| formula | case | method | remark | stable charge from the valence band maximum to the conduction band minimum of GaSb [e] |
|---|---|---|---|---|
| a Ga dangling bond (backed by two Sb and one O) with added H near the interface of Al2O3 on Ga-terminated GaSb(001) | 0.0 Å into the GaSb from interface 1, the upper cation-terminated (001) face of GaSb against Al2O3 | HISS | one site in one model; shallow levels aren't counted; a lower structure may be missing | 0.00 |